Simulation summary

1. BaBi2As2 in R-3m: r2SCAN+rVV10 main component Vzz of the EFG tensor at Ba 1.15 ×10²¹ V/m², ηQ(Ba) 0.00, Ba quadrupolar coupling constant CQ (absolute value) 6.57 MHz, highest ν_NQR(Ba) 3.28 MHz, main component Vzz of the EFG tensor at Bi -46.9 ×10²¹ V/m², ηQ(Bi) 0.00
2. Sr2MgPd2 in C2/m: r2SCAN meta-GGA main component Vzz of the EFG tensor at Mg 0.09 ×10²¹ V/m², ηQ(Mg) 0.15, Mg quadrupolar coupling constant CQ (absolute value) 0.423 MHz, highest ν_NQR(Mg) 0.126 MHz
3. Hf2Zr4Al3N3 in C2/c: r2SCAN meta-GGA main component Vzz of the EFG tensor at Hf 5.96 ×10²¹ V/m², ηQ(Hf) 0.17, Hf quadrupolar coupling constant CQ (absolute value) 486 MHz, highest ν_NQR(Hf) 104 MHz
4. RaPtPoO6 in P312: r2SCAN meta-GGA main component Vzz of the EFG tensor at Ra -38.3 ×10²¹ V/m², ηQ(Ra) 0.00, main component Vzz of the EFG tensor at Po 19.7 ×10²¹ V/m², ηQ(Po) 0.00, main component Vzz of the EFG tensor at O -13.3 ×10²¹ V/m², ηQ(O) 0.59
5. SrPt(PO4)2 in C2/c: r2SCAN meta-GGA main component Vzz of the EFG tensor at Sr -6.18 ×10²¹ V/m², ηQ(Sr) 0.41, Sr quadrupolar coupling constant CQ (absolute value) 45.6 MHz, highest ν_NQR(Sr) 7.49 MHz, main component Vzz of the EFG tensor at P -2.80 ×10²¹ V/m², ηQ(P) 0.20
6. β-copper(I) iodide in P6_3mc: r2SCAN+rVV10 main component Vzz of the EFG tensor at Cu -0.146 ×10²¹ V/m², ηQ(Cu) 0.00, Cu quadrupolar coupling constant CQ (absolute value) 0.777 MHz, highest ν_NQR(Cu) 0.388 MHz, main component Vzz of the EFG tensor at I 1.87 ×10²¹ V/m², ηQ(I) 0.00
7. KCo2In9 in P6/mmm: r2SCAN meta-GGA main component Vzz of the EFG tensor at K -0.19 ×10²¹ V/m², ηQ(K) 0.00, K quadrupolar coupling constant CQ (absolute value) 0.276 MHz, highest ν_NQR(K) 0.138 MHz, main component Vzz of the EFG tensor at Co 0.55 ×10²¹ V/m², ηQ(Co) 0.00
8. AcRh2Sn in R-3m: r2SCAN meta-GGA main component Vzz of the EFG tensor at Ac -37.7 ×10²¹ V/m², ηQ(Ac) 0.00, main component Vzz of the EFG tensor at Rh 8.02 ×10²¹ V/m², ηQ(Rh) 0.00, main component Vzz of the EFG tensor at Sn 15.7 ×10²¹ V/m², ηQ(Sn) 0.00
9. Sc4In2O in I4/mmm: r2SCAN meta-GGA main component Vzz of the EFG tensor at In -2.42 ×10²¹ V/m², ηQ(In) 0.00, In quadrupolar coupling constant CQ (absolute value) 45.1 MHz, highest ν_NQR(In) 7.51 MHz, main component Vzz of the EFG tensor at O 2.91 ×10²¹ V/m², ηQ(O) 0.00
10. AcPdPt2Ga2 in P-3m1: r2SCAN meta-GGA main component Vzz of the EFG tensor at Ga 7.54 ×10²¹ V/m², ηQ(Ga) 0.00, Ga quadrupolar coupling constant CQ (absolute value) 31.2 MHz, highest ν_NQR(Ga) 15.6 MHz
11. PbUHfS6 in P-31c: r2SCAN+rVV10 main component Vzz of the EFG tensor at Pb -1.64 ×10²¹ V/m², ηQ(Pb) 0.00, main component Vzz of the EFG tensor at Hf -3.90 ×10²¹ V/m², ηQ(Hf) 0.00, Hf quadrupolar coupling constant CQ (absolute value) 317 MHz, highest ν_NQR(Hf) 68.0 MHz
12. Rb2FeIF6 in I4/mmm: r2SCAN+U main component Vzz of the EFG tensor at I 233 ×10²¹ V/m², ηQ(I) 0.00, I quadrupolar coupling constant CQ (absolute value) 3879 MHz, highest ν_NQR(I) 1164 MHz